Formula	Symmetry	System	Functional	Result
CdHgZn2S4	R3m	-	r2SCAN+D3(BJ)-ATM	directionally averaged hole effective mass (harmonic mean) 0.417 m0
zinc-blende HgTe	-	uniaxial strain ε = +1% along [111]	PBEsol	ΔE vs. the undeformed cell 0.535 meV atom⁻¹; σ_uniaxial (tensile > 0) 0.522 GPa
Zn3SSeTe	Imm2	-	rev-vdW-DF2	electron effective mass m* 0.09 m0
MnCo5Pd2	I4/mmm	-	HSE06	E_form -0.3 eV atom⁻¹